LAK on r²SCAN geometries run on Ga-site-doped InGaZnO₄ (R3m, Ta/(Ta + Ga) = 4 at.%, N_Ta = 4.9×10²⁰ cm⁻³), crystal with Ga and Zn in separate layers, periodic array of neutral dopants, at the undoped r2SCAN lattice, no spin-orbit coupling (remark: not checked against measurements) finished: Fermi level above the conduction band edge (undoped host with as many electrons in rigid bands) = 1.107 eV, density of states at the Fermi level (undoped host with as many electrons in rigid bands) = 1.7e+21 per eV per cm³
LAK on r²SCAN geometries run on MgZnO₂ (Pmc2₁) containing 6.6×10²⁰ cm⁻³ W dopants on Mg sites (W occupancy of 3.12% of the Mg sites), ordered alloy, periodic array of neutral dopants, at the undoped r2SCAN lattice, site symmetry m, no spin-orbit coupling (remark: not checked against measurements; another form is close in energy, and other methods may prefer it) finished: Fermi level above the conduction band edge (undoped host with as many electrons in rigid bands) = 0.740 eV, density of states at the Fermi level (undoped host with as many electrons in rigid bands) = 1.6e+21 per eV per cm³
LAK on r²SCAN+rVV10 geometries run on Br-doped 2H-WSe₂ (P63/mmc) with 1.56% of Se sites substituted (5.0×10²⁰ cm⁻³), bulk layered crystal, periodic array of neutral dopants, at the undoped r2SCAN+rVV10 lattice, no spin-orbit coupling (remark: not checked against measurements) finished: Fermi level above the conduction band edge (undoped host with as many electrons in jellium) = 0.134 eV
DFT (r2SCAN) run on Ia-3 phase of In₂O₃ with niobium incorporated at 1.56% of its indium sites (4.8×10²⁰ dopants per cm³), periodic array of neutral dopants, site beside 6 O, at the undoped r2SCAN lattice, site symmetry 2, no spin-orbit coupling (remark: not checked against measurements; the Fermi level is uncertain) finished: Fermi level above the conduction band edge = 1.181 eV
DFT (r2SCAN) run on β-Ga₂O₃ (space group C2/m) doped with 6.3×10²⁰ cm⁻³ P substituting for 1.67% of the Ga, periodic array of neutral dopants, site beside 4 O, at the undoped r2SCAN lattice, site symmetry m, no spin-orbit coupling (remark: not checked against measurements) finished: Fermi level above the conduction band edge (undoped host with as many electrons in jellium) = 1.216 eV
DFT (r2SCAN) run on GaAlAs₂ in the P-4m2 structure with 6.25% Se occupancy of the As sublattice (1.4×10²¹ cm⁻³), ordered alloy, periodic array of neutral dopants, at the undoped r2SCAN lattice, no spin-orbit coupling (remark: not checked against measurements) finished: Fermi level above the conduction band edge (undoped host with as many electrons in rigid bands) = 0.552 eV, density of states at the Fermi level (undoped host with as many electrons in rigid bands) = 7.2e+21 per eV per cm³
TASK on r²SCAN geometries run on GaP:Si (F-43m, N_Si = 3.9×10²⁰ cm⁻³, 1.56% of Ga sites), periodic array of neutral dopants, at the undoped r2SCAN lattice, no spin-orbit coupling (remark: not checked against measurements) finished: Fermi level above the conduction band edge (undoped host with as many electrons in rigid bands) = 0.146 eV, density of states at the Fermi level (undoped host with as many electrons in rigid bands) = 4.2e+21 per eV per cm³
LAK on r²SCAN+rVV10 geometries run on HfS₂:Cl (space group P-3m1) with Cl substituting 2.08% of S, [Cl_S] = 6.2×10²⁰ cm⁻³, bulk layered crystal, periodic array of neutral dopants, at the undoped r2SCAN+rVV10 lattice, no spin-orbit coupling (remark: not checked against measurements) finished: Fermi level above the conduction band edge (undoped host with as many electrons in jellium) = 0.108 eV
LAK on r²SCAN geometries run on Zn₂SnO₄ (P₄₁₂₂) with 12.5% of the Sn sites occupied by Sb (1.5×10²¹ cm⁻³), periodic array of neutral dopants, at the undoped r2SCAN lattice, no spin-orbit coupling (remark: not checked against measurements) finished: Fermi level above the conduction band edge (undoped host with as many electrons in jellium) = 1.366 eV
DFT (r2SCAN) run on ZnO (P63mc) with Sc on 1.39% of the Zn sites (5.9×10²⁰ cm⁻³), periodic array of neutral dopants, at the undoped r2SCAN lattice, no spin-orbit coupling (remark: not checked against measurements) finished: Fermi level above the conduction band edge (undoped host with as many electrons in rigid bands) = 0.869 eV, density of states at the Fermi level (undoped host with as many electrons in rigid bands) = 1.4e+21 per eV per cm³
LAK on r²SCAN geometries run on GaSb (F-43m) with Ge on 6.25% of the Ga sites (1.1×10²¹ cm⁻³), periodic array of neutral dopants, at the undoped r2SCAN+rVV10 lattice, no spin-orbit coupling (remark: not checked against measurements; the Fermi level is uncertain; the sampled k-points may miss some valleys) finished: Fermi level above the conduction band edge = 0.596 eV
LAK on r²SCAN geometries run on R3m InGaZnO₄ with 6.25% of the O atoms replaced by Br (3.1×10²¹ cm⁻³), crystal with Ga and Zn in separate layers, periodic array of neutral dopants, site beside 1 Ga and 3 Zn, at the undoped r2SCAN lattice, site symmetry 3m, no spin-orbit coupling (remark: not checked against measurements; the structure may be peculiar to so small a cell; the Fermi level is uncertain) finished: Fermi level above the conduction band edge = 1.720 eV
LAK on r²SCAN geometries run on InAlP2 (P-4m2) with Si on 12.5% of the In sites (1.4×10²¹ cm⁻³), ordered alloy, periodic array of neutral dopants, at the undoped r2SCAN lattice, no spin-orbit coupling (remark: not checked against measurements; the Fermi level is uncertain; the sampled k-points may miss some valleys) finished: Fermi level above the conduction band edge = 0.339 eV
HSE06 on r²SCAN geometries run on BAs (space group F-43m) doped with Se to 1.1×10²¹ cm⁻³ (3.12% substitution of As), periodic array of neutral dopants, at the undoped r2SCAN lattice, no spin-orbit coupling (remark: not checked against measurements) finished: Fermi level above the conduction band edge = 0.289 eV
LAK on r²SCAN geometries run on ZnO (space group P63mc) doped with 2.6×10²¹ cm⁻³ Hf (6.25% of the Zn sublattice), periodic array of neutral dopants, at the undoped r2SCAN lattice, site symmetry 3m, no spin-orbit coupling (remark: not checked against measurements; another form is close in energy, and other methods may prefer it) finished: Fermi level above the conduction band edge (undoped host with as many electrons in jellium) = 2.400 eV
DFT (r2SCAN) run on rhombohedral (R3m) InGaZnO4 in which 6.25% of the Zn is replaced by Tl ([Tl] = 7.7×10²⁰ cm⁻³), non-SOC calculation, crystal with distinct Ga and Zn layers, ordered array of charge-neutral dopants, undoped lattice constants from r2SCAN (remark: not checked against measurements) finished: Fermi level above the conduction band edge (undoped host with as many electrons in rigid bands) = 1.000 eV, density of states at the Fermi level (undoped host with as many electrons in rigid bands) = 1.5e+21 per eV per cm³
LAK on r²SCAN geometries run on InN (space group P6_3mc) doped with 8.9×10²⁰ cm⁻³ of O replacing 2.78% of the N atoms, periodic array of neutral dopants, at the undoped r2SCAN lattice, no spin-orbit coupling (remark: not checked against measurements) finished: Fermi level above the conduction band edge (undoped host with as many electrons in rigid bands) = 1.516 eV, density of states at the Fermi level (undoped host with as many electrons in rigid bands) = 1.6e+21 per eV per cm³
DFT (r2SCAN) run on Cl_S-doped wurtzite CdS (P63mc, 6.25% of S sites, 1.2×10²¹ cm⁻³), periodic array of neutral dopants, at the undoped r2SCAN+rVV10 lattice, no spin-orbit coupling (remark: not checked against measurements) finished: Fermi level above the conduction band edge (undoped host with as many electrons in rigid bands) = 1.348 eV, density of states at the Fermi level (undoped host with as many electrons in rigid bands) = 2.3e+21 per eV per cm³
TASK on r²SCAN geometries run on ZnSe (F-43m) with I on 6.25% of the Se sites (1.4×10²¹ cm⁻³), periodic array of neutral dopants, at the undoped r2SCAN lattice, no spin-orbit coupling (remark: not checked against measurements; the sampled k-points may miss some valleys) finished: Fermi level above the conduction band edge (undoped host with as many electrons in jellium) = 1.226 eV
TASK on r²SCAN geometries run on CdTe (F-43m) with Br on 1.56% of the Te sites (2.3×10²⁰ cm⁻³), periodic array of neutral dopants, at the undoped r2SCAN+rVV10 lattice, no spin-orbit coupling (remark: not checked against measurements) finished: Fermi level above the conduction band edge (undoped host with as many electrons in jellium) = 0.665 eV
LAK on r²SCAN+rVV10 geometries run on HfS2 (P-3m1) with Br on 5.56% of the S sites (1.7×10²¹ cm⁻³), bulk layered crystal, periodic array of neutral dopants, at the undoped r2SCAN+rVV10 lattice, no spin-orbit coupling (remark: not checked against measurements) finished: Fermi level above the conduction band edge (undoped host with as many electrons in rigid bands) = 0.179 eV, density of states at the Fermi level (undoped host with as many electrons in rigid bands) = 1.6e+22 per eV per cm³
TASK on r²SCAN geometries run on SnO2 (P42/mnm) with As on 2.08% of the Sn sites (5.7×10²⁰ cm⁻³), periodic array of neutral dopants, at the undoped r2SCAN lattice, no spin-orbit coupling (remark: not checked against measurements) finished: Fermi level above the conduction band edge = 0.759 eV
DFT (r2SCAN) run on Ia-3 phase of In₂O₃ with antimony incorporated at 1.56% of its indium sites (4.8×10²⁰ dopants per cm³), periodic array of neutral dopants, site beside 6 O, at the undoped r2SCAN lattice, no spin-orbit coupling (remark: not checked against measurements) finished: Fermi level above the conduction band edge (undoped host with as many electrons in rigid bands) = 1.207 eV, density of states at the Fermi level (undoped host with as many electrons in rigid bands) = 1.6e+21 per eV per cm³
HSE06 on r²SCAN geometries run on BP (space group F-43m) doped with Se to 1.3×10²¹ cm⁻³ (3.12% substitution of P), periodic array of neutral dopants, at the undoped r2SCAN lattice, no spin-orbit coupling (remark: not checked against measurements) finished: Fermi level above the conduction band edge (undoped host with as many electrons in jellium) = 0.312 eV